ZrHfN2 (space group P4/mmm) by DFT (PBE) → compression modulus 262 GPa
NbTaTi2N4 (space group P2/m), at 12 GPa by DFT (PBEsol) → density of states within about 0.2 eV of the Fermi energy 0.416 states/eV per atom
BC8 C by PBE0@PBE → calculated direct band gap 4.310 eV [observed: C (diamond, Fd-3m): smallest direct gap 7.02 eV (single crystal, 295 K, reflectance)]
TiZr3O8 (space group I4/mmm), at 6 GPa by r2SCAN meta-GGA → a 4.986 Å, c-axis lattice parameter 9.965 Å, theoretical density 6.026 g/cc, mean nearest-neighbour (NN) spacing 2.128 Å, shortest Ti nearest-neighbour distance 2.113 Å, largest Ti–ligand distance in the first coordination shell 2.113 Å